Calculated properties

TM run on D03 Fe3Ga, Si on the Fe site (Si_Fe) (next to 8 Fe), dopant: Si, 4.17% finished: DOS within ~0.4 eV of E_F = 0.923 states/eV per atom, spin polarisation of the electronic states near the Fermi level = -36.53 %, total magnetic moment per cell = 44.75 μB, largest local magnetic moment (spin contribution) = 2.424 μB